r²SCAN gives Mg3Ni2PdIn3 (space group P-62m) an E_f of -0.24 eV per atom.
r²SCAN gives ScCoC (space group C2/m) an avg. Bader vol. (Sc) of 10.5 Å³, an avg. Bader vol. (Co) of 13.5 Å³ and an avg. Bader vol. (C) of 12.2 Å³.
r²SCAN predicts that BaMg2Zn (space group Cmcm) has a reflectance at a wavelength of 450 nm of 64 %, a reflectance at a wavelength of 550 nm of 62 %, a reflectance at a wavelength of 633 nm of 63 % and a reflectance at a wavelength of 650 nm of 63 %.
r2SCAN+U+rVV10 gives C5H18N2O21Se6V3 (space group P1) an effective mass of electrons in the [110] direction of 8.7 m_0.
r²SCAN predicts that CaTiN2 (space group P4/nmm) has a Ti–N nearest-neighbor distance of 1.84 Å and a Ca–N nearest-neighbor distance of 2.36 Å.
r²SCAN predicts that Mo2CoB2 (space group Immm) has a bulk resistivity times mean free path along the axis where the product is largest of 13.9 ×10⁻¹⁶ Ω m².
r²SCAN gives MgInGa6 (space group P4/mmm) an optical dielectric constant (real part, 633 nm) of -53 and an ε2 at 633 nm of 19.
r2SCAN+U gives Sr2VMoO6 (space group Cmmm) a cell volume per atom of 12.2 Å^3/atom.
r²SCAN predicts that CaMn4Ga8 (space group I4/mmm) has a cell volume per atom of 16.2 Å^3/atom.
r2SCAN+U gives FeGa2SnO6 (space group P1) an electric field gradient Vzz at Fe of 18.1 ×10²¹ V/m², an EFG asymmetry (Fe) of 0.06, an electric field gradient Vzz at Sn of 4.31 ×10²¹ V/m² and an EFG asymmetry (Sn) of 0.22.
HSE predicts that Sr2Mn2CmO7 (space group I4/mmm) has a calculated spin-resolved band gap (one channel) of 3.77 eV.
r²SCAN predicts that TaPd14Cu (space group P4/mmm) has a calculated bandgap energy of 0.00 eV.
r2SCAN+rVV10 predicts that PbSnCl4 (space group P21/c) has an avg. Bader vol. (Pb) of 24.3 Å³, an avg. Bader vol. (Sn) of 22.5 Å³ and an avg. Bader vol. (Cl) of 31.4 Å³.
r2SCAN+U gives Ni2F5 (space group C2/m) a ratio of absorption cross-section to particle volume for a small sphere suspended in water at wavelengths of 400 to 700 nm of 15 μm²/μm³ and a ratio of absorption cross-section to particle volume for a small sphere suspended in water at wavelengths of 700 to 1350 nm of 17 μm²/μm³.
r2SCAN+rVV10 predicts that C12H9BrN2 (space group P-1) has a H–N nearest-neighbor distance of 1.05 Å, a C–H nearest-neighbor distance of 1.08 Å, a C–N nearest-neighbor distance of 1.31 Å, a first-neighbor distance r(C–C) of 1.37 Å and a H–Br nearest-neighbor distance of 2.11 Å.
r²SCAN gives Sr2ScSnO6 (space group Fm-3m) an avg. Bader vol. (Sr) of 17.1 Å³, an avg. Bader vol. (Sc) of 7.8 Å³, an avg. Bader vol. (Sn) of 9.2 Å³ and an avg. Bader vol. (O) of 14.2 Å³.